Task: estimate the DFT-r2SCAN result for a dilute Cr solute in SrCu4Sn2 [I4/mcm] (remark: it replaces Cu; with a chemical potential of 0.0 eV for the replaced atom).
Answer: solution enthalpy referenced to the pure solute element 0.63 eV

Q: What does DFT-r2SCAN give for a single gallium impurity atom in WFe2P12 [Pbcn] (remark: it replaces Fe; with a chemical potential of -1.81 eV for the replaced atom)?
A: The solution enthalpy referenced to the pure solute element is 0.19 eV.

Q: What does DFT-r2SCAN give for a single phosphorus impurity atom in MnFeGe [P-3m1] (remark: it replaces Ge; with a chemical potential of -0.2 eV for the replaced atom)?
A: The solution enthalpy referenced to the pure solute element is -0.94 eV.

Q: What does DFT-r2SCAN give for a single magnesium impurity atom in Ag (remark: it replaces Ag)?
A: The solution enthalpy referenced to the pure solute element is -0.49 eV, the E_sol at the solubility limit is 0.03 eV, the ΔV is 0.7 Å³ per solute atom and the binding energy Eb of the most strongly bound adjacent solute–vacancy pair is 0.00 eV.

Q: What does DFT-r2SCAN give for a single barium impurity atom in Ni3Sn4 [C2/m] (remark: it replaces Sn; with a chemical potential of 0.0 eV for the replaced atom)?
A: The solution enthalpy referenced to the pure solute element is 0.82 eV.

Q: What does DFT-r2SCAN give for a single antimony impurity atom in W5Si3 [I4/mcm] (remark: it replaces Si; with a chemical potential of -0.47 eV for the replaced atom)?
A: The solution enthalpy referenced to the pure solute element is 2.57 eV.

Q: What does DFT-r2SCAN give for a single tin impurity atom in CrNb4S8 [P63/mmc] (remark: it replaces Cr; with a chemical potential of -2.48 eV for the replaced atom)?
A: The solution enthalpy referenced to the pure solute element is 0.07 eV.

Q: What does DFT-r2SCAN give for a single bismuth impurity atom in Heusler Co2FeSi (remark: it replaces Si; with a chemical potential of -1.23 eV for the replaced atom)?
A: The solution enthalpy referenced to the pure solute element is 3.21 eV.

Task: estimate the r2SCAN+rVV10 result for a dilute W solute in laitakarite (Bi4Se3) [R-3m] (remark: it replaces Bi; with a chemical potential of 0.0 eV for the replaced atom).
Answer: solution enthalpy referenced to the pure solute element 1.90 eV

Q: What does DFT-r2SCAN give for a dilute Hf solute on Ti's site in rock-salt TiC [Fm-3m] (remark: with a chemical potential of -1.96 eV for the replaced atom)?
A: The solution enthalpy referenced to the pure solute element is -1.72 eV.

Q: What does DFT-r2SCAN give for a dilute Fe solute in Nb [Im-3m] (remark: it replaces Nb)?
A: The solution enthalpy referenced to the pure solute element is 0.45 eV, the E_sol at the solubility limit is 0.51 eV, the ΔV is -6.7 Å³ per solute atom and the impurity moment μ_imp is 2.3 Bohr magnetons.

Task: estimate the DFT-r2SCAN result for a single calcium impurity atom in YPd2Sn [Fm-3m] (remark: it replaces Y; with a chemical potential of -1.8 eV for the replaced atom).
Answer: solution enthalpy referenced to the pure solute element -1.12 eV

Q: What does DFT-r2SCAN give for dilute B on the Ge site in Hf3Ge2 [P4/mbm] (remark: with a chemical potential of -1.13 eV for the replaced atom)?
A: The solution enthalpy referenced to the pure solute element is 0.09 eV.

Task: estimate the DFT-r2SCAN result for a single platinum impurity atom in Ti7TaN8 [Fm-3m] (remark: it replaces N; with a chemical potential of -2.33 eV for the replaced atom).
Answer: solution enthalpy referenced to the pure solute element 3.94 eV

Q: What does DFT-r2SCAN give for a single bismuth impurity atom in Ti2AlC MAX phase [P63/mmc] (remark: it replaces Al; with a chemical potential of -0.83 eV for the replaced atom)?
A: The solution enthalpy referenced to the pure solute element is -0.91 eV.

Q: What does DFT-r2SCAN give for a dilute Zn solute in BaMo6S8 [R-3] (remark: it replaces Ba; with a chemical potential of -4.17 eV for the replaced atom)?
A: The solution enthalpy referenced to the pure solute element is 0.73 eV.

Task: estimate the DFT-r2SCAN result for a single sulfur impurity atom in TiCoAs [Pnma] (remark: it replaces As; with a chemical potential of -1.48 eV for the replaced atom).
Answer: solution enthalpy referenced to the pure solute element -1.65 eV

Q: What does DFT-r2SCAN give for a single phosphorus impurity atom in Zr2Si [I4/mcm] (remark: it replaces Si; with a chemical potential of -2.48 eV for the replaced atom)?
A: The solution enthalpy referenced to the pure solute element is -3.64 eV.

Q: What does DFT-r2SCAN give for a single manganese impurity atom in PrRhIn5 [P4/mmm] (remark: it replaces Rh; with a chemical potential of -1.67 eV for the replaced atom)?
A: The solution enthalpy referenced to the pure solute element is 0.04 eV.

Task: estimate the DFT-r2SCAN result for a dilute Mn solute in NbRuP [Pnma] (remark: it replaces Nb; with a chemical potential of -1.52 eV for the replaced atom).
Answer: solution enthalpy referenced to the pure solute element -0.25 eV

Q: What does DFT-r2SCAN give for a dilute Cu solute in ScSbSe [P4/nmm] (remark: it replaces Sc; with a chemical potential of -2.24 eV for the replaced atom)?
A: The solution enthalpy referenced to the pure solute element is 0.52 eV.

Task: estimate the DFT-r2SCAN result for a single tungsten impurity atom in C54-TiSi2 (remark: it replaces Ti; with a chemical potential of -1.59 eV for the replaced atom).
Answer: solution enthalpy referenced to the pure solute element -1.04 eV

Q: What does DFT-r2SCAN give for a single lanthanum impurity atom in CrB-type YGe [Cmcm] (remark: it replaces Y; with a chemical potential of -1.74 eV for the replaced atom)?
A: The solution enthalpy referenced to the pure solute element is -1.38 eV.

Q: What does DFT-r2SCAN give for a single arsenic impurity atom in FeB-type ZrSi (remark: it replaces Si; with a chemical potential of -1.24 eV for the replaced atom)?
A: The solution enthalpy referenced to the pure solute element is -1.08 eV.

Task: estimate the DFT-r2SCAN result for a single niobium impurity atom in C54 TiGe2 (remark: it replaces Ti; with a chemical potential of -1.33 eV for the replaced atom).
Answer: solution enthalpy referenced to the pure solute element -1.18 eV

Q: What does DFT-r2SCAN give for dilute B on the Si site in gupeiite (Fe3Si) (remark: with a chemical potential of -0.62 eV for the replaced atom)?
A: The solution enthalpy referenced to the pure solute element is 1.15 eV.

Q: What does DFT-r2SCAN give for a single niobium impurity atom in B2 RuAl [Pm-3m] (remark: it replaces Al; with a chemical potential of -1.42 eV for the replaced atom)?
A: The solution enthalpy referenced to the pure solute element is -1.65 eV.

Task: estimate the DFT-r2SCAN result for a dilute Ir solute in Ta [Im-3m] (remark: it replaces Ta).
Answer: solution enthalpy referenced to the pure solute element -2.08 eV, E_sol at the solubility limit 0.09 eV, ΔV -5.9 Å³ per solute atom and binding energy Eb of the most strongly bound adjacent solute–vacancy pair 0.34 eV

Task: estimate the DFT-r2SCAN result for a single silicon impurity atom in Y3Ag2Al7 [R-3m] (remark: it replaces Al; with a chemical potential of -0.44 eV for the replaced atom).
Answer: solution enthalpy referenced to the pure solute element -0.17 eV

Task: estimate the DFT-r2SCAN result for a dilute Rh solute in Nb5Si3 [P63/mcm] (remark: it replaces Si; with a chemical potential of -1.37 eV for the replaced atom).
Answer: solution enthalpy referenced to the pure solute element -0.22 eV

Q: What does DFT-r2SCAN give for a single aluminum impurity atom in L12 FePt3 [Pm-3m] (remark: it replaces Fe; with a chemical potential of -0.96 eV for the replaced atom)?
A: The solution enthalpy referenced to the pure solute element is -2.63 eV.

Task: estimate the DFT-r2SCAN result for a single cobalt impurity atom in L10 FePt (remark: it replaces Fe; with a chemical potential of -0.43 eV for the replaced atom).
Answer: solution enthalpy referenced to the pure solute element -0.25 eV